Calculated properties

Q: What does r2SCAN ΔSCF give for an O atom (neighbours Ga at 1.82 Å (which has 4 O), Zn at 1.96 Å (4 O), In at 2.05 Å (5 O); 3.49 Å from the defect) at an O vacancy holding one H (charge +1; as H on metal; the missing O was bonded to 1 Ga and 2 Zn; nearest metals Ga at 1.7 Å, Zn at 1.8 Å, Zn at 2.4 Å, Zn at 3.3 Å and Zn at 3.4 Å) in low-density non-crystalline InGaZnO₄ (mass density 5.53 g/cm³) (remark: not checked against measurements; a learned potential made the glass; without the cell's charged background, about 0.2 eV higher per unit of positive charge)?
A: The core-electron binding energy shift ΔCEBE of O 1s from the O mean in the defect-free film is -0.01 eV.